Computed values

With one-shot HSE06 on r²SCAN+rVV10 orbitals and geometries, we obtain for a free-standing (011) slab of antipolar orthorhombic (Pbca) HfO₂ with 7 cation layers (Miller indices referred to a 10.0 × 5.2 × 5.0 Å cell, clean surface) (remark: this method missed its lab check; the k-mesh can miss a band edge) an ionisation energy (from the bulk band edge, mean of both faces) of 7.79 eV.